formula	space group	method	remark	highest zone-center phonon [cm⁻¹]
InGeO₃	P-31m	PET-MAD-S 1.6+D3(BJ) (machine-learned potential)	without LO-TO splitting	759
YNa₂SbO₄	P2/m	vdW-DF2	without LO-TO splitting	458
Mg-Sc-Ta compound MgScTa	I4mm	r2SCAN	without LO-TO splitting	245
La-Ag-Al compound La₃Ag₂Al	P-3m1	PBEsol	without LO-TO splitting	207